MACE-MPA-0 (machine-learned potential) gives Sc3LaC (Pm-3m) a wavenumber of the lowest-lying optical phonon at the Brillouin zone centre (negative if imaginary) of 76.37 cm-1.
PBE gives C2GeSi5 (Cm, #8) a wavenumber of the lowest-lying optical phonon at the Brillouin zone centre (negative if imaginary) of 106.3 cm-1.
PET-OMat-S (machine-learned potential) predicts that Sc2InAlN4 (C2/m) has a wavenumber of the lowest-lying optical phonon at the Brillouin zone centre (negative if imaginary) of 143.1 cm-1.
PET-MAD-S 1.6 (machine-learned potential) predicts that HgZrNSb (P3m1, #156) (remark: doubtful: it relaxed to a cell whose proportions differ from the given one's by over 8%) has a wavenumber of the lowest-lying optical phonon at the Brillouin zone centre (negative if imaginary) of 32.85 cm-1.
SevenNet-l3i5 (machine-learned potential) gives hafnium germanate (Pc, #7) a wavenumber of the lowest-lying optical phonon at the Brillouin zone centre (negative if imaginary) of 111.8 cm-1.
LDA gives SrCaTiSnO6 (Pmm2, #25) a wavenumber of the lowest-lying optical phonon at the Brillouin zone centre (negative if imaginary) of -91.87 cm-1.
LDA predicts that CdN2 (I4/mmm, #139) has a wavenumber of the lowest-lying optical phonon at the Brillouin zone centre (negative if imaginary) of -189.4 cm-1.
MACE-MPA-0 (machine-learned potential) gives SiSn (Pmma, #51) ([010] axis strained uniaxially by -2%) a wavenumber of the lowest-lying optical phonon at the Brillouin zone centre (negative if imaginary) of 67.52 cm-1.
PBE gives Nb2V2WMo (C2/m, #12) a wavenumber of the lowest-lying optical phonon at the Brillouin zone centre (negative if imaginary) of 144.9 cm-1.
bond-order (force field) predicts that Cd2SeTe (P3m1, #156) ((0001)-plane biaxial strain: -3%) has a wavenumber of the lowest-lying optical phonon at the Brillouin zone centre (negative if imaginary) of 53.82 cm-1.
MS2 predicts that PbSnSe2 (R-3m, #166) has a wavenumber of the lowest-lying optical phonon at the Brillouin zone centre (negative if imaginary) of 38.09 cm-1.
LDA gives 2H-tungsten diselenide (P63/mmc, #194) a wavenumber of the lowest-lying optical phonon at the Brillouin zone centre (negative if imaginary) of 21.45 cm-1.